{"compound": "F⁺ fragment ion production via e⁻ + AlFBr2 → AlBr2 + F⁺ + 2e⁻ in the gas phase", "method": "PBE0-D3(BJ)//ωB97X-D3(BJ)", "remark": "not checked against measurements", "thermodynamic threshold (T = 0 K) [eV]": 23.68}
{"compound": "dissociative electron attachment to gas-phase NCl2 yielding NCl⁻ + Cl", "method": "ωB97M-V//ωB97X-D3(BJ)", "remark": "not checked against measurements", "thermodynamic threshold (T = 0 K) [eV]": 1.28}
{"compound": "process e⁻ + TiCl3(NH2) → TiCl3 + NH2⁻ (dissociative attachment, gas phase)", "method": "r²SCAN-D4//ωB97X-D3(BJ)", "remark": "not checked against measurements", "thermodynamic threshold (T = 0 K) [eV]": 2.96}
{"compound": "gas-phase dissociative electron attachment e⁻ + RhCp2 → RhCp + Cp⁻", "method": "r²SCAN-D4//ωB97X-D3(BJ)", "remark": "not checked against measurements", "thermodynamic threshold (T = 0 K) [eV]": 2.16}
{"compound": "dissociative electron attachment to gas-phase NiO2 yielding NiO⁻ + O", "method": "r²SCAN-D4//ωB97X-D3(BJ)", "remark": "not checked against measurements; a ground state's spin is unsure", "thermodynamic threshold (T = 0 K) [eV]": 1.71}
{"compound": "electron-induced heterolytic cleavage MoOFCl → MoOCl⁺ + F⁻ in the gas phase", "method": "PBE0-D3(BJ)//ωB97X-D3(BJ)", "remark": "not checked against measurements", "thermodynamic threshold (T = 0 K) [eV]": 10.62}
{"compound": "electron-induced cleavage of a free Sc(NH2)2 molecule into neutral Sc(NH2), the NH2⁺ fragment ion and 2 outgoing electrons", "method": "B2GP-PLYP-D3(BJ)//ωB97X-D3(BJ)", "remark": "not checked against measurements; spin-contaminated", "thermodynamic threshold (T = 0 K) [eV]": 15.03}
{"compound": "process e⁻ + Rh(SiH3)(CO)4 → Rh(CO)4 + SiH3⁻ (dissociative attachment, gas phase)", "method": "ωB97M-V//ωB97X-D3(BJ)", "remark": "not checked against measurements", "thermodynamic threshold (T = 0 K) [eV]": 1.30}
{"compound": "gas-phase dissociative electron attachment e⁻ + InHMeCl → InMeCl⁻ + H", "method": "PBE0-D3(BJ)//ωB97X-D3(BJ)", "remark": "not checked against measurements", "thermodynamic threshold (T = 0 K) [eV]": 0.75}
{"compound": "the gas-phase dissociative ionization e⁻ + HfOCl2 → HfOCl⁺ + Cl + 2 e⁻", "method": "PBE0-D3(BJ)//ωB97X-D3(BJ)", "remark": "not checked against measurements", "thermodynamic threshold (T = 0 K) [eV]": 12.58}
{"compound": "gas-phase dissociative electron attachment e⁻ + SiCl(OMe)2 → SiCl(OMe) + OCH3⁻", "method": "ωB97M-V//ωB97X-D3(BJ)", "remark": "not checked against measurements", "thermodynamic threshold (T = 0 K) [eV]": 1.19}
{"compound": "OH⁻ formation from gaseous GeF(OH) by electron-induced ion-pair dissociation, leaving GeF⁺", "method": "B2GP-PLYP-D3(BJ)//ωB97X-D3(BJ)", "remark": "not checked against measurements", "thermodynamic threshold (T = 0 K) [eV]": 10.36}
{"compound": "the gas-phase dissociative ionization e⁻ + MoF5(OH) → MoF4(OH) + F⁺ + 2 e⁻", "method": "B2GP-PLYP-D3(BJ)//ωB97X-D3(BJ)", "remark": "not checked against measurements", "thermodynamic threshold (T = 0 K) [eV]": 20.92}
{"compound": "Cl⁻ + Rh channel in DEA to gaseous RhCl", "method": "ωB97M-V//ωB97X-D3(BJ)", "remark": "not checked against measurements; a ground state's spin is unsure; an atom's spin-orbit lowering may be too small", "thermodynamic threshold (T = 0 K) [eV]": 0.14}
{"compound": "dissociative electron attachment to gas-phase Hf(O)H yielding HfO⁻ + H", "method": "PBE0-D3(BJ)//ωB97X-D3(BJ)", "remark": "not checked against measurements", "thermodynamic threshold (T = 0 K) [eV]": 1.62}
{"compound": "gas-phase dissociative electron attachment e⁻ + ZnMe(iBu) → ZnMe⁻ + iBu", "method": "B2GP-PLYP-D3(BJ)//ωB97X-D3(BJ)", "remark": "not checked against measurements", "thermodynamic threshold (T = 0 K) [eV]": 2.18}
{"compound": "Cl⁺ fragment ion production via e⁻ + BCl3(OH2) → BCl2(OH2) + Cl⁺ + 2e⁻ in the gas phase", "method": "CCSD(T)//ωB97X-D3(BJ)", "remark": "not checked against measurements", "thermodynamic threshold (T = 0 K) [eV]": 17.85}
{"compound": "the gas-phase ion-pair formation e⁻ + InHMe → InH⁺ + CH3⁻ + e⁻", "method": "B2GP-PLYP-D3(BJ)//ωB97X-D3(BJ)", "remark": "not checked against measurements", "thermodynamic threshold (T = 0 K) [eV]": 9.05}
{"compound": "the gas-phase dissociative electron attachment e⁻ + ZrCl2I → ZrCl2⁻ + I", "method": "ωB97M-V//ωB97X-D3(BJ)", "remark": "not checked against measurements; includes a large, rough spin-orbit shift", "thermodynamic threshold (T = 0 K) [eV]": 2.13}
{"compound": "gas-phase dissociative ionization e⁻ + TeEtF → TeEt + F⁺ + 2 e⁻", "method": "ωB97M-V//ωB97X-D3(BJ)", "remark": "not checked against measurements", "thermodynamic threshold (T = 0 K) [eV]": 20.99}
{"compound": "the gas-phase dissociative ionization e⁻ + FeMe2 → FeMe⁺ + CH3 + 2 e⁻", "method": "B2GP-PLYP-D3(BJ)//ωB97X-D3(BJ)", "remark": "not checked against measurements", "thermodynamic threshold (T = 0 K) [eV]": 9.62}
{"compound": "AlCl2⁺ formation from gas-phase AlFCl2 (e⁻ + AlFCl2 → AlCl2⁺ + F + 2e⁻)", "method": "B2GP-PLYP-D3(BJ)//ωB97X-D3(BJ)", "remark": "not checked against measurements", "thermodynamic threshold (T = 0 K) [eV]": 14.36}
{"compound": "gas-phase dissociative electron attachment e⁻ + SnMe(NMe2)2 → SnMe(NMe2) + NMe2⁻", "method": "B2GP-PLYP-D3(BJ)//ωB97X-D3(BJ)", "remark": "not checked against measurements", "thermodynamic threshold (T = 0 K) [eV]": 0.55}
{"compound": "gas-phase dissociative electron attachment e⁻ + RuMe(CO) → Ru(CO) + CH3⁻", "method": "PBE0-D3(BJ)//ωB97X-D3(BJ)", "remark": "not checked against measurements", "thermodynamic threshold (T = 0 K) [eV]": 2.35}